Computed values

At the rev-vdW-DF2 level, rhombohedral WTaS2Se2 (R3m) shows a density of states within about 0.2 eV of the Fermi level of 0.442 states/eV per atom.
According to LDA (VWN), rhombohedral intermetallic Nb2Fe3Ni (R-3m) (up-up-down magnetic order) has a density of states within about 0.2 eV of the Fermi level of 1.843 states/eV per atom and a largest spin moment on one atom of 0.001 μB.